Simulation summary

Calculations on Cl6PbSr2 (P42/mnm) with DFT-HSE06 yield a computed smallest direct gap of 5.58 eV, a computed band gap with SOC of 4.65 eV and a computed Eg^dir (with SOC) of 4.65 eV.